r²SCAN with HSE06 band edges gives Cu on Zr's site in HfZrO4 (P21) (an ordered alloy) (remark: such peaks were too low in GaN; this method missed its lab check on levels) a luminescence band maximum for radiative capture of a hole by the defect with charge -3 of 2.22 eV.
r²SCAN with HSE06 band edges gives interstitial Mo in zinc-blende GaAs (F-43m) (remark: a lower state may be missing; such peaks were too low in GaN) a luminescence band maximum for radiative capture of a hole by the defect with charge 0 of 0.59 eV.
r²SCAN+rVV10 with HSE06 band edges predicts that B-site Sn (Sn_B) in hexagonal BN (remark: such peaks were too low in GaN; this method missed its lab check on levels) has a PL band maximum ħω_max for radiative capture of a CBM electron in charge state 0 of 1.93 eV.
r²SCAN with HSE06 band edges predicts that P in an interstitial position (P_i) in ordered Sc0.125Al0.875N (Cm) (an ordered alloy) (remark: a lower state may be missing; such peaks were too low in GaN) has a luminescence band maximum for radiative capture of a hole by the defect with charge -1 of 2.26 eV.
r²SCAN with HSE06 band edges gives interstitial Mn in ZrO2 (Pca21) (remark: a lower state may be missing; such peaks were too low in GaN) a PL band maximum ħω_max for radiative capture of a CBM electron in charge state +3 of 1.92 eV.
r²SCAN+rVV10 with HSE06 band edges gives Sn on Se's site in 2H-MoSe2 (P63/mmc) (remark: such peaks were too low in GaN) a PL band maximum ħω_max for radiative capture of a CBM electron in charge state 0 of 0.66 eV.
r²SCAN+rVV10 with HSE06 band edges gives Mg on W's site in 2H-WS2 (P63/mmc) (remark: such peaks were too low in GaN) a luminescence band maximum for radiative capture of a hole by the defect with charge -2 of 0.91 eV.
r²SCAN+rVV10 with HSE06 band edges gives Sb-site Cl (Cl_Sb) in Al1 Sb1 (remark: such peaks were too low in GaN) a luminescence band maximum for radiative capture of a hole by the defect with charge +1 of 0.65 eV.
r²SCAN with HSE06 band edges gives Al-site Ru (Ru_Al) in alpha-Al2O3 (R-3c) (remark: such peaks were too low in GaN) a luminescence band maximum for radiative capture of a hole by the defect with charge -1 of 3.38 eV.
r²SCAN with HSE06 band edges gives Pt on Zn's site in wurtzite ZnO (P63mc) (remark: such peaks were too low in GaN) a PL band maximum ħω_max for radiative capture of a CBM electron in charge state +2 of 0.84 eV.
r²SCAN with HSE06 band edges predicts that W-site Sb (Sb_W) in O3 W1 (P21/c) (remark: such peaks were too low in GaN; this method missed its lab check on levels) has a PL band maximum ħω_max for radiative capture of a CBM electron in charge state 0 of 0.86 eV.
r²SCAN+rVV10 with HSE06 band edges gives Te-site Ge (Ge_Te) in 2H-MoTe2 (remark: a lower state may be missing; such peaks were too low in GaN) a luminescence band maximum for radiative capture of a hole by the defect with charge -1 of 0.58 eV.